DFT (PBE) run on AlH3 (aluminium hydride) (space group R-3c), -2.4% isotropic strain within the (0001) plane (remark: doubtful) finished: hole mass (harmonic mean over directions) = 1.506 m_e
DFT-LDA run on Ga5Al3Te8 (space group P3m1) (remark: doubtful: the gap is so narrow that the bands may be inverted) finished: hole mass (harmonic mean over directions) = 0.198 m_e
r2SCAN meta-GGA run on In2SbI, sheet finished: hole mass (harmonic mean over directions) = 0.171 m_e
vdW-DF-cx run on CdMg3O6Zn2 (space group Pm) (remark: doubtful) finished: hole mass (harmonic mean over directions) = 0.779 m_e
DFT (PBEsol) run on YNbO4 (yttrium orthoniobate) (space group P-4m2) finished: hole mass (harmonic mean over directions) = 1.493 m_e
PBE+D3(BJ) run on AlInO3 (space group R32), -0.75% isotropic strain within the (11-20) plane (remark: doubtful) finished: hole mass (harmonic mean over directions) = 1.918 m_e
DFT (PBEsol) run on spinel MgO4Rh2, +2% biaxial strain parallel to (111), zero out-of-plane strain finished: hole mass (harmonic mean over directions) = 2.786 m_e, mean in-plane stress, positive in tension = 7.573 GPa
AM05 run on rutile titania, strained +1.8% in shear between [110] and [001] finished: hole mass (harmonic mean over directions) = 3.637 m_e, energy relative to the unstrained cell = 1.250 meV/atom, shear stress = 2.127 GPa [observed: unstrained TiO2 (anatase, I41/amd): hole mass 0.8 m_e (298 K)]
DFT (PBE) run on B4N5Sc (space group R3m) finished: hole mass (harmonic mean over directions) = 0.756 m_e
DFT (PBEsol) run on corundum-type gallia, uniaxial strain ∥ [0001]: -2% finished: hole mass (harmonic mean over directions) = 1.477 m_e, energy relative to the unstrained cell = 3.596 meV/atom, uniaxial stress, positive in tension = -5.671 GPa
DFT (PBE) run on Al2Cs2O3S (space group R-3m), +1.5% isotropic strain within the (0001) plane (remark: doubtful) finished: hole mass (harmonic mean over directions) = 1.817 m_e, energy relative to the unstrained cell = 5.392 meV/atom
r2SCAN meta-GGA run on O6SbSn2V (space group Amm2) (remark: doubtful) finished: hole mass (harmonic mean over directions) = 0.458 m_e
r²SCAN+rVV10 run on demicheleite-(Br) (bismuth sulfide bromide) finished: hole mass (harmonic mean over directions) = 1.090 m_e
DFT-LDA run on PbZnSSe (space group P3m1) (remark: doubtful: the gap is so narrow that the bands may be inverted) finished: hole mass (harmonic mean over directions) = 0.264 m_e
r2SCAN meta-GGA run on PtRb2S2 (space group Immm), uniaxial strain ∥ [100]: -2.4% (remark: doubtful) finished: hole mass (harmonic mean over directions) = 1.470 m_e
GFN1-xTB (tight binding) run on SSeW (space group Cm), uniaxial strain ∥ [010]: -1.5% finished: hole mass (harmonic mean over directions) = 0.676 m_e, energy relative to the unstrained cell = 2.450 meV/atom, uniaxial stress, positive in tension = -3.013 GPa
r²SCAN+rVV10 run on GeO8Sn3 (space group Cmmm) finished: hole mass (harmonic mean over directions) = 1.467 m_e
r2SCAN meta-GGA run on GeHfO8Si2 (space group Cmm2) finished: hole mass (harmonic mean over directions) = 1.691 m_e
DFT (PBE) run on AlLu2O6Sc (space group I4/m) (remark: doubtful) finished: hole mass (harmonic mean over directions) = 1.320 m_e
r²SCAN+D3(BJ) run on B2NP (space group P-6m2), under 2 GPa pressure finished: hole mass (harmonic mean over directions) = 0.112 m_e
DFT (PBEsol) run on GeSi7 (space group Amm2) finished: hole mass (harmonic mean over directions) = 0.201 m_e
DFT (PBEsol) run on calcite-type zinc(II) carbonate finished: hole mass (harmonic mean over directions) = 1.659 m_e
DFT (PBE) run on LiAg3O2 (space group Ibam) finished: hole mass (harmonic mean over directions) = 0.577 m_e
DFT (PBE) run on RbYS2 (space group R-3m) finished: hole mass (harmonic mean over directions) = 0.583 m_e
vdW-DF-C09 run on C5Si4Sn (space group P3m1), +1.5% isotropic strain within the (0001) plane finished: hole mass (harmonic mean over directions) = 0.576 m_e
r2SCAN meta-GGA run on GaN3ScY (space group P3m1) finished: hole mass (harmonic mean over directions) = 0.677 m_e
SCAN run on CsCl-type caesium iodide (space group Pm-3m), under 2 GPa pressure finished: hole mass (harmonic mean over directions) = 0.826 m_e
r2SCAN meta-GGA run on HfS4Sn (space group P-3m1), uniaxial strain ∥ [11-20]: -1.6% (remark: doubtful) finished: hole mass (harmonic mean over directions) = 0.400 m_e
DFT (PBE) run on O6Si2Sn (space group C2), +0.8% isotropic strain within the (001) plane finished: hole mass (harmonic mean over directions) = 2.825 m_e
DFT (PBE) run on MgZnO2 (space group P3m1), +1.5% biaxial strain in the (0001) plane finished: hole mass (harmonic mean over directions) = 0.880 m_e, energy relative to the unstrained cell = 4.002 meV/atom, mean in-plane stress, positive in tension = 3.511 GPa
DFT (PBEsol) run on high tridymite (silicon dioxide), +2% biaxial strain parallel to (0001), zero out-of-plane strain (remark: doubtful) finished: hole mass (harmonic mean over directions) = 1.508 m_e
PBE+D3(BJ) run on BiSbTe3 (space group Pmc2_1), +1.6% isotropic strain within the (001) plane finished: hole mass (harmonic mean over directions) = 0.186 m_e, energy relative to the unstrained cell = 3.085 meV/atom, mean in-plane stress, positive in tension = 0.958 GPa [observed: BiSbTe3 (R-3m): hole mass 0.14 m_e (single crystal, cyclotron mass, field normal to sample surface, p-type metallic sample, Shubnikov-de Haas oscillations)]